DFT results

amorphous InGaZnO$_{4}$ surface at a coverage of 6.9 OH per nm², C atom (bonded to 3 H and O) of intact adsorbed MeOH, adsorbed at an areal density of 0.86/nm² | r2SCAN+rVV10 (remark: one small patch, and a learned potential made the glass; the surface is metastable, as it has a lower form; at best metastable, as a reacted form is lower) | d(C–H): 1.09 Å | d(C–O): 1.43 Å | vertical position with respect to the top non-H surface atom prior to adsorption: 0.4 Å